Computed values

amorphous HfO2 with 6.7 OH per nm², reaction butanal → C4H7O* + H* (as an enolate), 1.19 nm² cell, gas at 10 Pa / transition-state theory on r²SCAN+rVV10 (remark: this method missed its lab check on sticking probabilities; one patch of a glass that a learned potential made) / Ea(from adsorbed state, 250 °C) in the Arrhenius rate law: 0.75 eV / log10(ν / s⁻¹) of the reaction out of the adsorbed state at 250 °C: 12.6 / decadic logarithm of the rate coefficient in s⁻¹ for reaction out of the adsorbed state at 250 °C: 5.4 / log10 kr (reverse reaction, kr in s⁻¹) at 250 °C: 7.2 / log10 of the forward rate per site in s⁻¹ at 250 °C, ignoring the reverse reaction: 2.7
the aqueous cleavage of the Ti-O bond of Ti(OH)3-OTi(OH)3 (a cluster model of TiO2) by NH2OH (by its O), 3 further explicit waters, etchant at 1 mol/L, direct path with no adduct / r²SCAN-D4/SMD//B3LYP-D4 (remark: this method missed its lab check; in ωB97M-V/SMD it lies below a neighboring minimum, so is no barrier from that side; includes the metal's uptake of water; the metal may hold too few waters; forms with a further bridge, which can be much lower, were left out) / Gibbs energy of the transition state relative to the separated reactants (Ti-O forms and Ti-O breaks, 25 °C): 17.9 kJ/mol
C on Si's site near the interface of SiO2 on the polar faces of 4H-SiC, 6.4 Å into the 4H-SiC from interface 2, the C face, (000-1), of 4H-SiC against SiO2, at a site bonded to 4 C, Fermi level at the VBM of 4H-SiC, against graphite and Si / hybrid DFT (HSE06) (remark: one site in one model; not checked against measurements) / ΔEf, charge state 0: 3.79 eV
cleavage of free WH2Cl3⁺ into WHCl3 and H with the charge retained on the H fragment / ωB97M-V//ωB97X-D3(BJ) (remark: not checked against measurements) / dissociation energy at 0 K: 7.25 eV
amorphous In-Ga-Zn oxide (In:Ga:Zn = 1:1:4), Zn atom (bonded to 4 O at 1.89 to 2.19 Å), defect-free, quenched sample 3 / HSE06 on r²SCAN geometries (remark: such values missed their lab check; a learned potential made the glass; the sign means little, as η is near 1) / QCC C_Q for Zn-67: -16.4 MHz
baddeleyite (ZrO2), Zn replacing Zr (ZnZr), charge -2, no free-carrier scattering, 1e20 defects/cm³, 300 K, relaxation-time approximation / PBEsol (partly with r²SCAN force constants) + T-matrix and Boltzmann transport (remark: the same calculation in r2SCAN missed its lab check on dopants that give free carriers; the defect's scattering is probably a little low; the host's anharmonic force constants fit less well than usual) / phonon frequency at 50% thermal conductivity accumulation: 2.8 THz / phonon mean free path at 50% cumulative thermal conductivity: 15 nm
first intermediate in the aqueous cleavage of the Si-Si bond of Si(OH)-Si at a corner of a ten-atom cage cut from silicon and capped with H, as on a (111) face (a cluster model of silicon) by F⁻, 3 further explicit waters, etchant at 1 mol/L, associative path; at this point: adduct / ωB97M-V/SMD//B3LYP-D4 / Wiberg bond order (WBO) of the silicon–silicon bond to the leaving group: 0.75 / intrinsic atomic orbital (IAO) charge on the Si center: 0.81 e / partial charge on the leaving silicon from intrinsic atomic orbital analysis: 0.03 e / Wiberg bond order of the new Si–F bond: 0.36
methylated amorphous SiO2 with 2.8 Si-CH3/nm² and 1.4 OH/nm² (model of SiOCH), reaction O-H* + SiH3(NSi2H6) → O-SiH2(NSi2H6)* + H2, 1.45 nm² cell / r²SCAN+rVV10 (remark: one patch of a glass that a learned potential made; the slab may have a lower form) / bond distance of the new Si-O bond in the final state: 1.64 angstrom
Σ25 (534)[11-2] symmetric tilt grain boundary in bcc Mo / DFT (r2SCAN) (remark: this method missed its lab check) / excess energy of the grain boundary per unit area: 1.945 J m⁻² / excess volume divided by interface area, δV: 0.21 angstrom
SiCl4 + Zn(C2H5)2 → SiCl3CH2CH3 + Zn(C2H5)Cl (gas-phase ligand exchange) / CCSD(T)//ωB97X-D3(BJ) (remark: not checked against measurements) / molar reaction enthalpy ΔrH at T = 298 K: -98.9 kJ/mol
second transition state in the aqueous oxidation of the Si-H bond of SiH(GeH3)F-H (a cluster model of SiGe) by HO2⁻, 3 further explicit waters, etchant at 1 mol/L, multistep oxidation; at this point: H-O forms, Si-H breaks, O-O breaks and H transfer / B3LYP-D4/C-PCM / Si–H(leaving group) distance: 1.615 angstrom / absolute value of the imaginary frequency: 691 cm-1
GaAs, Pd replacing Ga (PdGa), charge -1, no free-carrier scattering / r²SCAN + T-matrix and Boltzmann transport (remark: this method missed its lab check on dopants that give free carriers; the defect's scattering is probably a little low; rough, as its electronic state depends on the k-points; rough, as an atom is too loosely held to be harmonic; sensitive to a small gap between the defect's levels) / κph (T = 300 K, n_def = 1 × 10¹⁷ cm⁻³): 42.4 W/m·K / lattice thermal conductivity at 300 K for a defect concentration of 1 × 10¹⁸ cm⁻³: 41.3 W/m·K / lattice thermal conductivity κl (300 K, 1e19 defects/cm³): 34.8 W/m·K / lattice thermal conductivity at 300 K for a defect concentration of 1 × 10²⁰ cm⁻³: 19.0 W/m·K / phonon thermal conductivity at 300 K and a defect density of 1 × 10²¹ cm⁻³: 6.93 W/m·K